LAK on r2SCAN geometries predicts that an O atom (bonded to 2 In and 2 Zn; 3.30 Å from the defect) at an O vacancy holding one H (charge +1; as H on metal; the missing O was bonded to 2 In, 1 Ga and 1 Zn; nearest metals Ga at 1.8 Å, Zn at 2.2 Å, In at 2.6 Å, In at 2.8 Å and Ga at 3.3 Å) in a-InGaZnO4 obtained at a quenching rate of 270 K ps⁻¹ (remark: such values missed their lab check; a learned potential made the glass) has a ¹⁷O quadrupolar coupling constant C_Q of -4.49 MHz.